First-principles data

At the DFT (r2SCAN) level, HoSc2Fe9 (R-3m) shows a density of 7.18 g/cm³, an energy above competing phases of 12 meV/atom and a states at Fermi level of 0.60 per eV per atom.
According to r2SCANh, SrAg2SiS4 (I222) has a volume of 22.0 Å³/atom.
According to DFT-PBEsol, A15 Mo3Ge has a density of 10.13 g/cm³, an energy above competing phases of -85 meV/atom and a states at Fermi level of 0.48 per eV per atom. When it is measured, the density is 9.97 g/cm³ (β-W type, X-ray density).
At the r2SCANh level, ordered BeSiAs0.5P1.5 (C2) shows a calculated band gap of 1.75 eV.
According to DFT (r2SCAN), CaZr(AsO4)2 (I-4m2) has a net magnetic moment of 0.00 μB/atom.
At the DFT (r2SCAN) level, a (0001)-oriented surface of Ca4Ta2O9 (P-3c1) shows a surface energy of 0.86 J/m2.
At the Boltzmann equation in PET-MAD, on a structure that the potential relaxed and DFT didn't level, CuIn4Se6 (P3_1) (temperature: 300) shows a mean lattice thermal conductivity at 300 K by the Boltzmann equation in a learned potential of 1.06 W/(m K), a lattice thermal conductivity in its best direction at 300 K by the Boltzmann equation in a learned potential of 1.19 W/(m K), a lattice thermal conductivity in its worst direction at 300 K by the Boltzmann equation in a learned potential of 1.00 W/(m K), a ratio of the best direction's lattice thermal conductivity to the worst's at 300 K by the Boltzmann equation in a learned potential of 1.19, a mean lattice thermal conductivity with one isotope of each element at 300 K by the Boltzmann equation in a learned potential of 1.07 W/(m K) and a mean width of the phonons, as a share of their frequency, at 300 K by the Boltzmann equation in a learned potential of 2.22 %.
At the hybrid DFT (HSE06) level, beta-In2Se3 (R-3m) (carriers: both) shows a least vertical distance from the electrons' band to the next, near its edge, in HSE06, up to 5 eV of 2.96 eV, a hole mass in HSE06, in the lightest direction of 0.28 mₑ, a hole mass in HSE06, in the heaviest direction of 1.34 mₑ, an assured density-of-states mass of the holes in HSE06 of 3.22 mₑ, a complexity factor of the holes in HSE06 of 12.9 and an assured complexity factor of the holes in HSE06 of 12.9.
According to r2SCAN+rVV10, InSiS3 (P-31m) has a volume of 21.9 Å³/atom.
According to DFT (r2SCAN), Sc3O4 (Pm-3m) has a formation energy of -3.46 eV/atom.
At the DFT (r2SCAN) level, AlS (Imm2) (temperature: 300) shows a lattice thermal conductivity in its best direction at 300 K by the Boltzmann equation in r2SCAN of 23.87 W/(m K), a mean lattice thermal conductivity with one isotope of each element at 300 K by the Boltzmann equation in r2SCAN of 17.62 W/(m K), a share of the heat-carrying phonons' scattering that is by four-phonon collisions at 300 K by the Boltzmann equation in r2SCAN of 7.5 %, a free path beyond which half of the heat is carried at 300 K by the Boltzmann equation in r2SCAN of 70.1 nm, a lattice thermal conductivity along a at 300 K by the Boltzmann equation in r2SCAN of 23.87 W/(m K) and a lattice thermal conductivity along b at 300 K by the Boltzmann equation in r2SCAN of 13.00 W/(m K).
According to Boltzmann equation in r2SCAN, with Br's mass set to 127, Cs2ZnAlAs2Br (I-4m2) (temperature: 300, mass of: Br, mass: 127.0) has a share of the lattice thermal conductivity that is tunnelling between modes at 300 K by the Boltzmann equation in r2SCAN, with one element's mass changed of 6.00 %, a share of the heat-carrying phonons' scattering that is by four-phonon collisions at 300 K by the Boltzmann equation in r2SCAN, with one element's mass changed of 21.5 %, a free path beyond which half of the heat is carried at 300 K by the Boltzmann equation in r2SCAN, with one element's mass changed of 7.2 nm, a lattice thermal conductivity along a at 300 K by the Boltzmann equation in r2SCAN, with one element's mass changed of 1.99 W/(m K), a lattice thermal conductivity along b at 300 K by the Boltzmann equation in r2SCAN, with one element's mass changed of 1.99 W/(m K) and a lattice thermal conductivity along c at 300 K by the Boltzmann equation in r2SCAN, with one element's mass changed of 0.62 W/(m K).
At the DFT-PBEsol level, Na2Zn11Al6 (R-3m) (wavelength: 633, thickness: 10) shows a least plasma energy over polarisations of 4.64 eV, a ratio of the second-greatest to the greatest of the three principal plasma energies of 0.81, a reflectance at 633 nm of 82 %, a plasmonic quality −ε1/ε2 at 633 nm of 1.18, a lightness L* of 92 and a redness a* of 0.00.
At the r2SCAN+rVV10 level, MgInTeI (R3m) shows a density of 4.46 g/cm³, an energy above competing phases of 124 meV/atom and a cohesive energy of 2.79 eV/atom.
According to DFT (r2SCAN), Ti5VC4 (C2/m) has a phonon-limited resistivity at 300 K along the best direction of 57.97 μΩ cm.
At the r2SCAN with independent particles and G0W0's gap, at long wavelengths level, Sn6SiO8 (F-43m) shows a long-wave birefringence by independent particles of 0.000 and a long-wave refractive index by independent particles of 2.15.
At the r2SCAN+rVV10 level, Bi6ZrTe5 (P-3m1) shows a density of 7.98 g/cm³, an energy above competing phases of 39 meV/atom, a cohesive energy of 3.16 eV/atom and a states at Fermi level of 0.23 per eV per atom.
According to r2SCAN+U, Nb6V3O11 (P-3m1) has a formation energy of -2.28 eV/atom.
According to r2SCAN+rVV10, a (100)-oriented surface of Ru3In2Sb5 (I-43m) has a surface energy of 1.36 J/m2.
At the r2SCAN+rVV10 level, Zn6GaAlSb4Te5 (P21) shows a density of 5.41 g/cm³, an energy above competing phases of 41 meV/atom and a cohesive energy of 2.72 eV/atom.
At the DD-r2SCANH level, TbIn3F6 (R3) (remark: 4f levels left out) shows a calculated band gap of 4.04 eV.
According to r2SCAN+rVV10, ordered In0.5Ga0.5Te (Cm) has a lattice thermal conductivity in its best direction at 300 K by the Boltzmann equation in r2SCAN of 6.05 W/(m K).
According to r2SCANh, Sr4As2O (I4/mmm) (remark: without LO-TO splitting) has a highest zone-center phonon frequency of 360 cm-1.
At the phonons alone in r2SCAN, at 300 K level, Ni4ZnAl2Ge (I4/mmm) (spin-orbit: if heavy) shows a phonon-limited resistivity at 300 K of 9.92 μΩ cm and a mean free path of electrons at 300 K in r2SCAN, with any correction for spin-orbit coupling of 10.7 nm.